With hybrid DFT (HSE06), we obtain for SrW₂O₆ (#12) a lattice constant a of 5.075 Å, a lattice constant b of 8.805 Å, a lattice constant c of 5.649 Å, a density of 7.273 g/cm³, a mean distance to the nearest neighbour of 1.959 Å and a β of the conventional cell of 94.15 °.
With optB88-vdW, we obtain for ordered Hf₀.₂₅Zr₀.₅Ti₀.₂₅N(11-20) surface (#187) (6.2 Å film) a work function of 3.88 eV.
With DFT (r2SCAN), we obtain for Ga2Al2N3P (R3m) a density of states within about 0.2 eV of the Fermi level of 0.076 states/eV per atom.
With optB88-vdW, we obtain for an arsenic substitutional on selenium (AsSe) (site 7 of 8) in ordered TaW₀.₅Mo₀.₅Se₄ (#1) (1 in 16) (remark: doubtful: it includes the strain energy of another functional's geometry) a substitution energy of 1.64 eV.
Calculations on a molybdenum substitutional on ruthenium (MoRu) (site 2 of 3) in Ru₅NiAl₆ (#123) (1 in 20) with DFT (r2SCAN) yield a lattice constant a of 2.995 Å, a lattice constant c of 17.59 Å, a mean distance from the doped site to its 8 nearest neighbours of 2.680 Å and a change in volume per atom of 0.847 %.
With PET-OMat-S (machine-learned potential), we obtain for a neutral vacant scandium site (VSc) (11-fold site) in Sc₄RhNi₂ (#166) (28-atom cell, from the pure elements) a defect formation energy of 1.69 eV.
Calculations on Sr₅Ca₂ (#12) with DFT-PBEsol yield an energy of formation of 0.01 eV per atom.
With r²SCAN0, we obtain for Pb substituting for Sn in stannite Cu2CdSnS4 (I-42m) (1 in 4) a calculated gap between filled and empty levels of 1.268 eV.